First-principles data

β-FeP4 by r²SCAN => formation energy -0.35 eV per atom
Rb3As in P63/mmc by r²SCAN+rVV10 => formation energy -0.42 eV per atom
LiCuO2 in P3m1 by r²SCAN => formation energy -1.21 eV per atom
AsClF6 in P1 by rev-vdW-DF2 => formation energy -1.65 eV per atom